A surface O atom (bonded to H and Hf, and to Sn of the adsorbate; donating an H bond to O; level with the adsorbate-free surface's top heavy atom) beside intact adsorbed Sn(NMe2)4 on amorphous HfO₂ bearing 6.7 OH groups per square nanometer (coverage 0.84 per nm²) was studied in r2SCAN+rVV10 (remark: one small patch, and a learned potential made the glass; at best metastable, as a reacted form is lower; a bond of the surface opens), where its bond length O-H equals 1.00 Å, its bond length O-Hf equals 2.09 Å, its bond length O-Sn (to the adsorbate) equals 2.13 Å and its hydrogen-bond length from H to its acceptor (donated to O) equals 1.58 Å.
An In atom (neighbours O at 2.09, 2.16, 2.18, 2.22, 2.24 and 2.35 Å; nearest metal Zn at 3.05 Å; 4.38 Å from the defect) at an O vacancy (charge +1; the missing O was bonded to 3 In; nearest metals In at 2.0 Å, In at 2.3 Å, In at 2.4 Å, Ga at 3.3 Å and Ga at 3.7 Å) in amorphous InGaZnO4 of low density (4.75 g/cm³) was studied in HSE06 on r2SCAN geometries (remark: not checked against measurements; a learned potential made the glass; this method's Ga and In couplings were 30 to 70% too small in two measured radicals; the isotropic part lacks core polarization; this form is never the stable one in HSE06), where its isotropic ¹¹⁵In hyperfine coupling equals 39.4 MHz, its principal ¹¹⁵In hyperfine value (smallest in size) equals 38.6 MHz, its principal ¹¹⁵In hyperfine value (middle in size) equals 39.2 MHz and its principal ¹¹⁵In hyperfine value (largest in size) equals 40.3 MHz.
A C atom (bonded to 3 H and N; one of 3 alike) of intact adsorbed NMe3 on pristine Ir(111) (coverage 0.98 per nm²) was studied in r2SCAN+rVV10, where its shortest bond length C-H equals 1.09 Å, its longest bond length C-H equals 1.10 Å, its bond length C-N equals 1.48 Å and its height above the adsorbate-free surface's top heavy atom equals 2.9 Å.
CH₂C(C)CHC* → CH₂CCHC* + C* on O/Ru(0001) (O precoverage = 9.8 nm⁻²) (1.02 nm² cell) was studied in RPBE//rev-vdW-DF2 (remark: the layer rearranges into a higher form than its reference, and a lower one may exist; the barrier may be too high, as the path starts above the reactants' lowest state), where its activation barrier from the adsorbed reactant equals 2.09 eV and its reverse activation barrier from the separately adsorbed products equals 0.94 eV.
A Si atom (in C4H13N2Si; bonded to H and 2 N, and to O of the surface) of reacted SiH(NMe2)3 (split into C4H13N2Si (on O) and C2H6N (on Si)) on dried amorphous SiO2, with strained, exposed Si and 1.4 free OH per nm² (coverage 0.69 per nm²) was studied in HSE06 ΔSCF on r2SCAN+rVV10 geometries (remark: not checked against measurements; one small patch, and a learned potential made the glass; the surface is metastable, as it has a lower form; other products may be lower), where its core-level Si 2p3/2 binding-energy shift (relative to Si bonded to H and 3 N in gaseous SiH(NMe2)3) equals 0.97 eV.
Within rev-vdW-DF2, an ordered monolayer of the carboxylic acid C13H10O2 (R-COOH → RCOO* + ½ H2, R = biphenyl-4-yl) on pristine Cu(111) (5.21 molecules per nm², 2 per cell) (remark: this kind of calculation missed its lab check; such changes were mostly too negative) is found to have a change in work function on coating of -1.78 eV.
A full inhibitor layer of (dimethylamino)trimethylsilane (bound by SiMe3(NMe2) → SiC5H14N* + ½ H2) on bare Mo(110) surface (1.54 nm² cell, 2.0 molecules per nm²) was studied in r2SCAN+rVV10, where its diameter of the widest opening once the most weakly held molecule is removed equals 7.2 Å, its fraction of the surface covered by the molecules' van der Waals spheres equals 0.82, its diameter of the widest opening equals 1.9 Å and its mean height of the molecules' top atoms above the surface equals 5.5 Å.
Within r2SCAN on HSE06 geometries, substitutional boron adjacent to a silicon vacancy (B_Si–V_Si) in diamond cubic Si (charge 0, spin 1/2, about Cs symmetry, nucleus: Si with 4 Si at 2.34 to 2.38 Å, 5.94 Å from the atom with the most spin, mean of 2 alike) is found to have a net spin on the atom (in its Voronoi cell) of 0.026 electrons.
The reaction MoF6 → MoF5* + F* (opening one of the surface's Si-N bonds) on amorphous Si3N4 with 4.3 NH2 and 4.3 NH per nm² (1.16 nm² cell) was studied in r2SCAN+rVV10 (remark: not checked against measurements; its edge-sharing tetrahedra may be unusually reactive; one patch of a glass that a learned potential made; the slab has a lower form), where its reaction energy (from the separated reactants to the adsorbed products) equals -1.85 eV.
A C atom (bonded to 3 Si at 1.81 to 1.85 Å; 1.6 Å from the defect's centre; 0.9 Å into the 4H-SiC from the interface at the C face (000-1) of 4H-SiC) at interstitial H (charge -1; 0.7 Å into the amorphous SiO2 from the interface at the C face (000-1) of 4H-SiC) in a stack of nitrided SiO2 on the polar faces of 4H-SiC was studied in HSE06 (remark: one small model of the interface; the H stays a proton, with its electrons on the stack's own atoms), where its intrinsic-atomic-orbital (IAO) charge of C (ground state) equals -1.17 e.
Within LAK, BaPdSb₂ (#63) (r2SCAN structure, axes a < c < b) (remark: without dispersion, so weakly bound layers or chains may lie too far apart) is found to have a product ρλ of resistivity and mean free path (constant mean free path, along a) of 25.6 ×10⁻¹⁶ Ω m², a product ρλ of resistivity and mean free path (constant mean free path, along b) of 72.4 ×10⁻¹⁶ Ω m², a product ρλ of resistivity and mean free path (constant mean free path, along c) of 19.5 ×10⁻¹⁶ Ω m² and a product ρλ of resistivity and mean free path (constant mean free path, from the conductivity's mean over directions) of 28.8 ×10⁻¹⁶ Ω m².